DFT results

With HSE06, we obtain for hafnium-site indium in hafnium dioxide (HfO2) (Pca21, #29) (M_tot = 0 μ_B at q = -1, M_tot = 1 μ_B at q = -2) (remark: one charge is never the lowest (negative U); such energies were too low in their lab check) an E_opt (vertical), electron photoionization to the conduction band from charge -2 of 1.27 eV and an Eem for hole capture at q = -2 (vertical, if radiative) of 4.82 eV.

With PBEsol, we obtain for the band of the bend of OH bonded to Si (mixed with the Si-O stretch of OH bonded to Si; motion of the slab's own bonds; the 3rd highest in wavenumber of 3 such; 2 modes per cell) at the reacting site before the step Zr-O-H* + HfCl4 → Zr-O-HfCl3* + HCl (earlier: ZrCl4 binds at O-H and loses Cl as HCl, then H2O replaces the grafted group's Cl with OH, releasing HCl (three times)) on low-cristobalite SiO2(101) (single-silanol coverage: 4.9 nm⁻²) (simulation cell of 1.6 nm²) (remark: such values missed their lab check in r2SCAN+rVV10) a harmonic vibrational frequency (intensity-weighted average) of 879 cm⁻¹.

Calculations on a Ga dangling bond (backed by two As and one O) near the interface of Al2O3 on cation-terminated In0.5Ga0.5As(001) (0.5 Å into the In0.5Ga0.5As from interface 1, the upper cation-terminated (001) face of In0.5Ga0.5As against Al2O3, total charge 0, reaction: Ga-H + H2O → Ga-OH + H2) with HISS (remark: one path at one site in one model; the products have a lower arrangement; not checked against measurements) yield a reverse activation energy of 1.13 eV and an energy change of the reaction (products minus reactants) of 0.09 eV.

With r2SCAN+rVV10, we obtain for the etch step *InCl + HCl(g) → *InCl-Cl + H (on 1 As) (HCl splitting its H-Cl bond; once the site has reacted with 1 HCl) on uncovered In0.5Ga0.5As (110) crystal face (in-plane cell area of 1.46 nm²) (remark: the alloy is an ordered stand-in; the saddle covers only a later part of the step) a ZPE correction to Ea (adsorbed state → TS) of -0.05 eV and a zero-point energy correction to the TS energy with respect to the isolated reactants of -0.03 eV.